CoCp2 adsorbed on amorphous Si3N4 with 4.3 NH2 and 4.3 NH per nm², 0.86 intact molecules per nm² by r2SCAN+rVV10 (remark: one small patch, and a learned potential made the glass; the surface is metastable, as it has a lower form) → adsorbate charge state from Bader charge analysis (net charge, electron gain negative) -0.01 e, ΔE_vac on adsorption -0.10 eV, modulus of the adsorbate's Hirshfeld-projected spin magnetic moment 1.01 μB
adsorbed CCHCHCO on Ni(111) by rev-vdW-DF2 → sum of net atomic Bader charges over the adsorbate -0.84 e, ΔΦ upon adsorption (1 adsorbate per 0.85 nm²) -0.54 eV, upper end of the adsorbate's harmonic vibrational spectrum 3057 cm-1
adsorbed CF3C(O)CC(O)CFO on Cu(111) by rev-vdW-DF2 → sum of net atomic Bader charges over the adsorbate -1.19 e, ΔΦ upon adsorption (1 adsorbate per 1.41 nm²) 0.63 eV, upper end of the adsorbate's harmonic vibrational spectrum 1768 cm-1
Si(nPr)(OMe)3 adsorbed on hydroxylated anatase TiO2(001), with 4.7 terminal OH per nm², 0.78 intact molecules per nm² by r2SCAN+rVV10 (remark: the real surface's reconstruction is left out) → adsorbate charge state from Bader charge analysis (net charge, electron gain negative) 0.24 e, ΔE_vac on adsorption -0.82 eV
HfCl4 on Ge(100)(2×1) with a single SH and a single H on each dimer, the SH groups aligned on one side of the row, 0.78 intact molecules per nm² by r2SCAN+rVV10 → adsorbate charge state from Bader charge analysis (net charge, electron gain negative) -0.14 e, ΔE_vac on adsorption 0.84 eV
CH2NH2 on a NiSi(010) surface terminated by both Ni and Si atoms (indexed with b < a < c) by rev-vdW-DF2 → sum of net atomic Bader charges over the adsorbate -0.71 e, ΔΦ upon adsorption (1 adsorbate per 1.16 nm²) -0.78 eV, upper end of the adsorbate's harmonic vibrational spectrum 3335 cm-1
N2O on a suspended single layer of MoS2, 0.72 intact molecules per nm² by r2SCAN+rVV10 → adsorbate charge state from Bader charge analysis (net charge, electron gain negative) -0.01 e, ΔE_vac on adsorption -0.02 eV
Hf(MeCp)2Me(OMe) adsorbed on amorphous Al2O3 with 7.2 OH per nm², coverage 0.45 per nm², intact by r2SCAN+rVV10 (remark: one small patch, and a learned potential made the glass; the surface is metastable, as it has a lower form; a bond of the surface opens) → adsorbate charge state from Bader charge analysis (net charge, electron gain negative) -0.08 e, ΔE_vac on adsorption -0.14 eV
H2Se adsorbed on Si(111), with one H on each top Si atom, coverage 0.87 per nm², intact by r2SCAN+rVV10 → adsorbate charge state from Bader charge analysis (net charge, electron gain negative) 0.00 e, ΔE_vac on adsorption 0.18 eV
AlMe2Cl adsorbed on fluorinated bixbyite Y2O3(111), with 9.3 F per nm², 0.52 intact molecules per nm² by r2SCAN+rVV10 (remark: one of several forms of this termination) → adsorbate charge state from Bader charge analysis (net charge, electron gain negative) 0.04 e, ΔE_vac on adsorption 0.51 eV
EtOH adsorbed on α-cristobalite SiO2(101) with 4.9 single silanols per nm², 0.61 intact molecules per nm² by r2SCAN+rVV10 → adsorbate charge state from Bader charge analysis (net charge, electron gain negative) 0.04 e, ΔE_vac on adsorption -0.44 eV
CNH adsorbed on Al-terminated θ-CuAl2(001) by rev-vdW-DF2 → sum of net atomic Bader charges over the adsorbate -2.45 e, ΔΦ upon adsorption (1 adsorbate per 1.46 nm²) -0.18 eV, upper end of the adsorbate's harmonic vibrational spectrum 3310 cm-1
SiH4 on acac-precovered Ir(111) (1.9 acac/nm²), 1.61 nm² cell, acac: acetylacetonate by rev-vdW-DF2 (remark: an adsorbed state may be short-lived; it may split as it lands) → sum of net atomic Bader charges over the adsorbate 0.00 e, Δφ on adsorption 0.08 eV, upper end of the adsorbate's harmonic vibrational spectrum 2197 cm-1
SiMe3Cl adsorbed on fluorinated monoclinic HfO2(-111), with 18.3 F per nm², 0.76 intact molecules per nm² by r2SCAN+rVV10 (remark: the surface is metastable, as it has a lower form; a bond of the surface opens) → adsorbate charge state from Bader charge analysis (net charge, electron gain negative) 0.14 e, ΔE_vac on adsorption -1.38 eV
Mo((CH3)3CN)2(N(CH3)2)2 adsorbed on Mo(110) precovered with 3.4 C2H5 per nm², cell cross-section 1.75 nm^2 by rev-vdW-DF2 (remark: the layer rearranges into a higher form than its reference, and a lower one may exist) → sum of net atomic Bader charges over the adsorbate -1.64 e, Δφ on adsorption -0.26 eV, upper end of the adsorbate's harmonic vibrational spectrum 3139 cm-1
SiH2 on the bare CoSi2(111) surface, terminated by a complete Si-Co-Si trilayer, 0.91 intact molecules per nm² by r2SCAN+rVV10 → adsorbate charge state from Bader charge analysis (net charge, electron gain negative) 0.20 e, ΔΦ -0.21 eV
AlHMe2 adsorbed on bare NiAl(110), 1.08 intact molecules per nm² by r2SCAN+rVV10 (remark: partly dissociated, with a bond stretched by over 18%) → adsorbate charge state from Bader charge analysis (net charge, electron gain negative) 0.26 e, ΔΦ -0.16 eV
CH3CH2CH2 adsorbed on the Si/Ti-terminated Ti5Si3(0001) surface by rev-vdW-DF2 (remark: the program warned about an electronic state) → sum of net atomic Bader charges over the adsorbate -0.65 e, ΔΦ upon adsorption (1 adsorbate per 1.44 nm²) -0.40 eV, upper end of the adsorbate's harmonic vibrational spectrum 3017 cm-1
CoCp(CO)2 adsorbed on Ru(0001), with a quarter layer of O in hcp hollows (2×2), 0.99 intact molecules per nm² by r2SCAN+rVV10 → adsorbate charge state from Bader charge analysis (net charge, electron gain negative) -0.73 e, ΔΦ -0.95 eV
cyclic CH(SiH2)CHCHCHCH adsorbed on Si-terminated NbSi2(10-12) by rev-vdW-DF2 → sum of net atomic Bader charges over the adsorbate -1.55 e, ΔΦ upon adsorption (1 adsorbate per 1.53 nm²) -0.48 eV, upper end of the adsorbate's harmonic vibrational spectrum 3119 cm-1
N2O on hydroxylated h-La2O3(0001) (10.0 OH/nm²), 0.83 intact molecules per nm² by r2SCAN+rVV10 (remark: one of several forms of this termination; the surface is metastable, as it has a lower form) → adsorbate charge state from Bader charge analysis (net charge, electron gain negative) -0.03 e, ΔE_vac on adsorption -0.02 eV
AlCl2 adsorbed on Al/Ir-terminated IrAl(110) by rev-vdW-DF2 → sum of net atomic Bader charges over the adsorbate 0.50 e, ΔΦ upon adsorption (1 adsorbate per 1.02 nm²) 0.48 eV, upper end of the adsorbate's harmonic vibrational spectrum 520 cm-1
adsorbed CH3CH2O on W(110) by rev-vdW-DF2 → sum of net atomic Bader charges over the adsorbate -0.63 e, ΔΦ upon adsorption (1 adsorbate per 1.14 nm²) -0.66 eV, upper end of the adsorbate's harmonic vibrational spectrum 3014 cm-1
SiCl2CH2CHCH2 adsorbed on Si-terminated NiSi2(111) by rev-vdW-DF2 → sum of net atomic Bader charges over the adsorbate -1.22 e, ΔΦ upon adsorption (1 adsorbate per 1.15 nm²) 0.01 eV, upper end of the adsorbate's harmonic vibrational spectrum 2970 cm-1
SiCl(ads) on TiSi2(021) (C49 structure, Si termination, a < c < b) by rev-vdW-DF2 → sum of net atomic Bader charges over the adsorbate -0.27 e, ΔΦ upon adsorption (1 adsorbate per 1.36 nm²) 0.06 eV, upper end of the adsorbate's harmonic vibrational spectrum 504 cm-1
CH3C(C)CH2 adsorbed on the Al/Co-terminated CoAl(110) surface by rev-vdW-DF2 → sum of net atomic Bader charges over the adsorbate -1.09 e, ΔΦ upon adsorption (1 adsorbate per 0.91 nm²) -0.73 eV, upper end of the adsorbate's harmonic vibrational spectrum 3021 cm-1
SiCl2CH3/PtSi(011), Si-terminated, axes b < a < c by rev-vdW-DF2 → sum of net atomic Bader charges over the adsorbate -0.02 e, ΔΦ upon adsorption (1 adsorbate per 1.58 nm²) 0.02 eV, upper end of the adsorbate's harmonic vibrational spectrum 3029 cm-1
Ni(CH2CCH2)Cp adsorbed on Ni-terminated δ-Ni2Si(100) (axes b < a < c) by rev-vdW-DF2 → sum of net atomic Bader charges over the adsorbate -0.82 e, ΔΦ upon adsorption (1 adsorbate per 1.05 nm²) -0.78 eV, upper end of the adsorbate's harmonic vibrational spectrum 3090 cm-1
Hf(NMe2)4 adsorbed on amorphous Si2N2O with 1.7 NH2, 3.4 OH and 3.4 NH per nm², 0.85 intact molecules per nm² by r2SCAN+rVV10 (remark: one small patch, and a learned potential made the glass; the surface is metastable, as it has a lower form) → adsorbate charge state from Bader charge analysis (net charge, electron gain negative) 0.14 e, ΔE_vac on adsorption -0.36 eV
cyclo[CCCH2CHCHCCH2CH] adsorbed on Rh(211) by rev-vdW-DF2 → sum of net atomic Bader charges over the adsorbate -0.63 e, ΔΦ upon adsorption (1 adsorbate per 1.07 nm²) -0.69 eV, upper end of the adsorbate's harmonic vibrational spectrum 2973 cm-1
NiCp2 adsorbed on bare RuAl(110), 1.00 intact molecules per nm² by r2SCAN+rVV10 (remark: partly dissociated, with a bond stretched by over 18%) → adsorbate charge state from Bader charge analysis (net charge, electron gain negative) -1.80 e, ΔΦ -1.13 eV, modulus of the adsorbate's Hirshfeld-projected spin magnetic moment 0.01 μB
SiI4/NH-terminated TiN(111), NH filling the next N layer, 1.08 intact molecules per nm² by r2SCAN+rVV10 (remark: an idealized termination) → adsorbate charge state from Bader charge analysis (net charge, electron gain negative) -0.32 e, ΔΦ 1.55 eV